At the SevenNet-0 (machine-learned potential) level, InAl5PAs5 (P3m1) shows an arithmetic mean of the Voigt and Reuss shear moduli of 30.61 GPa, a modulus of elasticity (Hill average) of 79.57 GPa, a C11 of 109.9 GPa, a C12 of 49.08 GPa, a C13 of 39.62 GPa and a C33 of 119.3 GPa. At the rev-vdW-DF2 level, B2S2O9 (No. 5) (remark: doubtful) shows a hole eff. mass (directional harmonic avg.) of 2.817 m₀. At the MACE-MPA-0 (machine-learned potential) level, TiPt2 (No. 141) shows a minimum optical phonon frequency ω_min at the Γ point (imaginary modes negative) of 53.15 cm-1. At the HSE06+D3 level, C24H20Si (No. 114) (+1% biaxial strain in the (110) plane, other dimensions held) shows a calculated band gap Eg of 5.09 eV. At the DFT (r2SCAN) level, Hf4C2AsS (No. 187) shows a volume per atom of 15.3 Å^3/atom. According to HISS, HfAl3C2N2 (No. 12) has a calculated band gap Eg of 0.00 eV. At the hybrid DFT (HSE06) level, IrGa2O6 (Pnnm) shows a calculated band gap Eg of 0.00 eV. At the DFT (PBEsol) level, Cr2PdTe6 (No. 162) (at 4 GPa) shows a magnetic moment of 0.54 μB/atom. According to r2SCAN+rVV10, C2H6Hg (No. 14) (at 2 GPa) has a volume per atom of 9.1 Å^3/atom. At the DFT (PBEsol) level, Mn2PtAl3 (No. 47) (spins 90° spiral) shows a length of lattice vector a of 3.233 angstrom, a length of lattice vector b of 2.823 angstrom, a c-axis length of 8.535 angstrom, a ρ_calc of 8.228 g cm⁻³ and a mean nearest-neighbor separation of 2.557 angstrom. At the rVV10 level, ditungsten trinitride (No. 194) (at 3 GPa) shows a volume per atom of 11.2 Å^3/atom. According to hybrid DFT (HSE06), CaMn2NP (No. 63) has a largest local magnetic moment (spin contribution) of 2.845 Bohr magnetons. At the LAK level, Pb2Ge3 (No. 160) (remark: doubtful: it includes the strain energy of another functional's geometry) shows a heat of formation of 0.22 eV/atom. According to optPBE-vdW, Mg2SiSe4 (No. 227) has a heat of formation of -0.82 eV/atom. At the DFT (r2SCAN) level, WMoC (No. 29) (-0.8% uniaxial strain along [001]) shows a volume per atom of 12.4 Å^3/atom. According to DFT (r2SCAN), Ta3Hg (Pm-3n) (remark: without LO-TO splitting) has a highest optical phonon frequency at Γ of 208 cm-1.